Cd3 Mg1 O6 Sn2 [Pm, No. 6] by HSE06+D3 -> a 6.604 Å, length of lattice vector b 3.328 Å, c 8.632 Å
Zr7TaC4N4 [Pm], Hf substituting for Zr (site 5 of 7), 14.3% Hf by HSE06 -> DOS within ~0.4 eV of EF 0.234 states/eV per atom
W3TaMo2Al2 [Pmm2] by HSEsol -> incompressibility 261 GPa
SrAu3Zn2 [P6/mmm] by HISS+SOC -> DOS within ~0.4 eV of EF 0.329 states/eV per atom
Ge3 Mg4 Sr1 [P4/mmm, No. 123], calcium dopant on a strontium site, 1 of 4 replaced by r2SCAN -> a 4.521 Å, c 8.774 Å, mean distance between the dopant and its 16 nearest neighbours 3.503 Å, ΔV_atom/V_atom -0.753 %
WGe₂ (tungsten digermanide), thin film exposing the (101) face, around 12 Å in thickness by r2SCAN -> work function 4.92 eV
Bi1 Sb1 Sn1 Zn1(11-20) surface [R3m, No. 160], film thickness 9.1 Å by PBEsol -> γ_surf 0.45 J m-2
MoNi2Si3 [Pmc21], neutral Ni vacancy (next to 3 Mo, 2 Ni and 5 Si), 24-atom cell by HSE06 -> DOS within ~0.4 eV of EF 0.193 states/eV per atom
Cs2 F6 Ir1 K1(1 1 0) surface [Fm-3m, No. 225], film thickness 12.8 Å by PBEsol -> γ_surf 0.34 J m-2
Ag1 Ga1 Ge1 Se4 [I-4, No. 82], neutral gallium-site vacancy, 56-atom host supercell, chemical potentials taken from the elemental phases by PBEsol -> energy of formation 3.21 eV
Co6 Ta1 Ti8 W1 [I4/mmm, No. 139] by PBEsol -> calculated bandgap energy 0.00 eV
K2 Na1 Nb1 O4 [I-4, No. 82], strontium dopant on a potassium site (site 2 of 2), 1 of 10 replaced by PBEsol -> substitution energy -0.10 eV
Ni1 Zn3 Zr1 [P2₁/m, No. 11] by N12 -> calculated bandgap energy 0.00 eV
Mg1 Y2(0 0 1) surface [Cmcm, No. 63], film thickness 13.5 Å by PBEsol -> γ_surf 1.05 J m-2
Li2 N2 Ti1(11-20) surface [P-3m1, No. 164], film thickness 7.6 Å by GAM -> VBM depth below vacuum 3.50 eV
ordered Ga₀.₂Al₀.₈N [Cm, No. 8], neutral nitrogen on the aluminum site (site 1 of 4), 50-atom host supercell, chemical potentials taken from the elemental phases by MACE-MPA-0 (machine-learned potential) -> energy of formation 9.74 eV
Cd2 Mg3 O7 Zn2 [Cm, No. 8], neutral magnesium-site vacancy (site 1 of 3), 42-atom host supercell by BEEF-vdW -> net spin magnetic moment per cell 1.998 Bohr magnetons, largest atomic spin magnetic moment 0.327 Bohr magnetons
Ag1 S1 Tl1 [Pnma, No. 62] by r2SCAN -> atomic volume 24.3 Å^3/atom
Ru6 V5 Zn1(0 1 0) surface [Cmmm, No. 65], film thickness 6.3 Å by HSE06 (remark: doubtful: it includes the strain energy of another functional's geometry) -> γ_surf 3.07 J m-2
Mo3 S2 Se1 Te3 [Cm, No. 8], two-dimensional crystal, 2L by LDA (remark: doubtful) -> electron affinity (EA) 4.72 eV
C2 Ti1 W1 [Pmm2, No. 25], neutral carbon-site vacancy (next to 4 Ti and 2 W), 32-atom host supercell by r2SCAN -> average outward movement of the atoms coordinating the defect site 0.086 Å, max. displacement of host atoms 0.106 Å
Bi2 Cu1 K5 [R-3m, No. 166] by PET-OMat-S (machine-learned potential) -> incompressibility 14 GPa
Ba2 In1 Mg6(1 0 0) surface [C2/m, No. 12], film thickness 21.2 Å by optB88-vdW (remark: doubtful: it includes the strain energy of another functional's geometry) -> γ_surf 0.53 J m-2
Bi2 Ga2 Sn1 [I4/mmm, No. 139] by r2SCAN -> DOS within ~0.2 eV of EF 0.436 states/eV per atom